formula; symmetry; case; theory; remark; result
CaAuAg; Imm2; -; r²SCAN; -; lowest Γ-point phonon frequency excluding acoustic modes (imaginary reported as negative) 48.07 1/cm
LaTiN2; R-3m; -; GGA-PBEsol; -; "lowest Γ-point phonon frequency excluding acoustic modes (imaginary reported as negative) 120.9 1/cm; phonon resistivity ρ_ph perpendicular to c at T = 300 K 21.14 μΩ-cm; ρ_c (phonon-limited, 300 K) 23.81 μΩ-cm; electron-phonon interaction constant lambda 0.557; 300 K electron mean free path 5.819 nm"
InCd2AgO4; I-42m; -; GGA-PBEsol; -; lowest Γ-point phonon frequency excluding acoustic modes (imaginary reported as negative) 35.17 1/cm
Al2SbAs; P4/mmm; uniaxial [110] strain of -1.2%; r²SCAN; doubtful; lowest Γ-point phonon frequency excluding acoustic modes (imaginary reported as negative) -78.71 1/cm
Mo2WTaN4; P-3m1; -; GGA-PBEsol; -; "lowest Γ-point phonon frequency excluding acoustic modes (imaginary reported as negative) 87.54 1/cm; phonon resistivity ρ_ph perpendicular to c at T = 300 K 11.01 μΩ-cm; ρ_c (phonon-limited, 300 K) 48.90 μΩ-cm; electron-phonon interaction constant lambda 0.628; 300 K electron mean free path 6.011 nm"
Ga2IrSc; Cmcm; at p = 1.5 GPa; HSE; -; lowest Γ-point phonon frequency excluding acoustic modes (imaginary reported as negative) 75.33 1/cm
Ni2Sc2Ge; Immm; biaxial ε_∥ = +2%, (010) plane; PET-OMAD-S (machine-learned potential); -; lowest Γ-point phonon frequency excluding acoustic modes (imaginary reported as negative) 99.18 1/cm
Ir2PtCu2Al3; Cmm2; -; PET-MAD-S 1.6 (machine-learned potential); -; lowest Γ-point phonon frequency excluding acoustic modes (imaginary reported as negative) 49.81 1/cm